HSE run on SnGa2Be2O7 (Cmc21) finished: total magnetic moment per atom = 0.00 μB per atom
r²SCAN+U run on Ti4Lu2Ba6O17 (P63/mmc) finished: bulk modulus K = 116 GPa
r²SCAN+rVV10 run on Ga2Hg4Te6IBr (Pm) finished: ΔEf = -0.32 eV atom⁻¹
r²SCAN run on Li6La3Bi3Te4O24 (I4132) finished: total magnetic moment per atom = 0.00 μB per atom
r²SCAN run on Ga2ZnNi3 (P6/mmm), spin-orbit: if heavy finished: r2SCAN square-wire resistivity ρ (w = 8 nm, T = 300 K, any SOC correction included) = 9.1 uOhm cm
AMSET without the carriers' screening of phonons (r²SCAN's bands fitted to HSE06's, with spin-orbit coupling) run on AuCu3O2 (R-3m), temperature: 600, bands: hse06, carriers: holes, doping: 19 finished: AMSET-calculated hole mobility μh at 600 K = 20 cm²/Vs, μh (AMSET, 600 K, second-best axis) = 23 cm²/Vs, polar optical phonon (POP) fraction of intrinsic hole scattering at 600 K = 83 %, 1/τ_POP (holes, pure crystal, 600 K) = 58.1 per ps, AMSET carrier mobility at a p-type doping level of 10¹⁹ cm⁻³ and T = 600 K = 13 cm²/Vs, AMSET-predicted p-type electrical conductivity at a carrier density of 10¹⁹ cm⁻³ and T = 600 K = 20 S/cm
strained cells' stresses (r²SCAN+rVV10) run on In2Ag2Te3Se (C2) finished: longitudinal (P-wave) modulus fed into AMSET = 64 GPa
HSE run on Si7Se12S2 (I-42d) finished: ΔEf = -0.54 eV atom⁻¹
Boltzmann equation in r²SCAN+U run on delafossite InCuO2 (R-3m), temperature: 300, grain: 50 finished: κl,avg (300 K, phonon BTE, r2SCAN+U) = 30.43 W/(m·K), lattice thermal conductivity along the least conductive direction at 300 K (BTE, r2SCAN+U) = 26.51 W/(m·K), lattice thermal conductivity anisotropy κ_max/κ_min at 300 K (r2SCAN+U, BTE) = 1.44, mean relative phonon linewidth at 300 K (BTE, r2SCAN+U) = 1.10 %, relative contribution of phonon coherences to the lattice thermal conductivity at 300 K (BTE, r2SCAN+U) = 0.35 %, r2SCAN+U direction-averaged lattice thermal conductivity κL for 50 nm grains at 300 K = 10.6 W/(m·K)
r²SCAN run on CuBF5 (P21/c) finished: V/N = 12.5 Å³/atom
r²SCAN run on Al3CuOs (P3m1) finished: total magnetic moment per atom = 0.00 μB per atom
r²SCAN run on In3O6B (P63/m) finished: crystallographic density Dx = 5.83 g/cc, energy relative to competing phases = 107 meV atom⁻¹, E_coh per atom = 4.98 eV atom⁻¹
r²SCAN+rVV10 run on RhTaGe (F-43m), (100)-oriented surface (remark: may be polar) finished: surface energy = 2.83 J/m²
HSE run on K2Sn6Si2B19N19PF27 (P3) finished: calculated energy band gap = 4.74 eV
r²SCAN run on Re2WN (P-6m2) finished: crystallographic density Dx = 18.84 g/cc, E_coh per atom = 6.94 eV atom⁻¹, DOS at EF = 0.547 per eV per atom
r²SCAN run on PbBa2 (P63/mmc), (10-11)-oriented surface finished: surface energy = 0.48 J/m²